DFT results

Within DFT (PBE), Al2GeSiO7 [Cm] (ε_biax = -0.5% in the (001) plane) is found to have a computed band gap of 3.49 eV.